Si30.8Ba3.8O65.4 glass; r2SCAN+rVV10 (remark: a learned potential made the glass); Cahill-Pohl minimum thermal conductivity at 300 K 0.88 W/(m K); Cahill-Pohl minimum thermal conductivity at high temperature 0.97 W/(m K); longitudinal speed of sound 4.78 km/s; transverse speed of sound 2.90 km/s
Ta23.6Ti3.3Lu3O70.1 glass; r2SCAN with HSE06's shift (remark: a learned potential made the glass); theoretical Tauc gap 4.555 eV; refractive index at 633 nm 2.136
Si33.6Al5O35N26.4 glass; r2SCAN+rVV10 (remark: a learned potential made the glass; this method failed its lab check; its conductivities tend to be low); Allen-Feldman thermal conductivity (600 K) 1.38 W/(m K)
amorphous Zr61W39; r2SCAN (remark: a learned potential made the glass); density 10.356 g/cm³; mean coordination 12.53; mean bond length 3.084 Å; formation energy 0.212 eV/atom